DFT results

The (010) surface of Ni2GeSi (Pmc21) (5.6 Å film) was studied in r2SCAN+rVV10, where its density of states at the Fermi level equals 0.647 states/eV per atom.

Within PBEsol, a film with its surfaces parallel to the (110) planes of ZrSi2 (thickness ~7 Å, Ta replacing the outermost Zr atoms) is found to have a density of states within about 0.2 eV of the Fermi level of 0.575 states/eV per atom.

Neutral antisite Al on the Sb sublattice (AlSb) in ordered AlSb0.5P0.5 (P-4m2) (supercell of 32 atoms) was studied in revTPSS, where its net spin moment of the cell equals 1.976 μB and its largest spin moment on one atom equals 0.143 μB.

the Cd5SSe2Te2 (11-20) surface (R3m) (6.7 Å thick film) was studied in PBE, where its surface energy equals 0.24 J/m2.

A Sn dopant on a Bi site (SnBi) in cubic antiperovskite Ca3NBi (dopant: Sn, 25%) was studied in LDA, where its theoretical gap between filled and empty levels equals 0.000 eV.

Within LDA, a neutral vacancy on the Ti sublattice (VTi) in TiNiSi2 (P4/mmm) (32-site supercell, all Δμ = 0 relative to the elemental phases) is found to have a formation energy of 1.76 eV.

Within r2SCAN, the CaN2 (1 0 0) surface (I4/mmm) (7.1 Å thick film) is found to have a mean distance to the nearest neighbour of 1.623 Å, a distance between the film's outermost nuclei of 5.557 Å and a shortest distance between two atoms of 1.196 Å.

The (110) surface of TiTaC2 (P4/mmm) (13.3 Å film) was studied in r2SCAN, where its density of states within about 0.2 eV of the Fermi level equals 0.291 states/eV per atom.

The (0001) surface of β-Si3N4 (P63/m) (7.2 Å film) was studied in PBEsol+D3(BJ), where its ionization potential equals 5.66 eV.

Within r2SCAN, a neutral vacancy on the Ge sublattice (VGe) (next to 2 Ge, 4 Si, 4 Ti and 2 W) in WTiSiGe (Pmm2) (supercell of 32 atoms) is found to have a mean outward shift of the defect site's first shell of neighbours of -0.057 Å and a largest shift of a host atom of 0.141 Å.

Within PBEsol, In6AlGaN8 (Cm) is found to have a volume of 14.5 Å³/atom.

MgZnCd2O4 (Amm2) was studied in MACE-MPA-0 (machine-learned potential), where its shear modulus (Hill average) equals 24.06 GPa, its Young's modulus (Hill average) equals 66.62 GPa, its highest zone-centre vibration of the computed cell equals 543.5 cm⁻¹, its energy of mixing from MgZn3O4 and MgCd3O4 in the Amm2 structure equals 0.089 meV/atom, its Poisson's ratio (Hill average) equals 0.384 and its longitudinal speed of sound in a polycrystal equals 4.988 km/s.